Calculated properties

V2MoRu in Fm-3m, No. 225; r²SCAN+rVV10; cell volume per atom: 13.7 A^3/atom